Calculated properties

- dissociation of adsorbed BHF₂ into adsorbed BHF and F on Mo(321): r²SCAN+rVV10//rev-vdW-DF2 (remark: the same calculation in rev-vdW-DF2 missed its lab check) activation energy (Ea) relative to the adsorbed reactant state 0.09 eV, apparent activation energy relative to the gas-phase reactant -1.32 eV
- reaction Ru(C2H5)Cp(CO)2* → RuCp(CO)2* + C2H5* on Ru(0001) precovered with 1.9 (Cp) per nm², periodic surface cell of 1.59 square nanometres: rev-vdW-DF2 (remark: this method missed its lab check on clean surfaces' barriers) activation energy (Ea) relative to the adsorbed reactant state 0.70 eV, apparent activation energy relative to the gas-phase reactant -2.10 eV, ΔΔE_TS (covered − clean, each vs. gas phase) 0.27 eV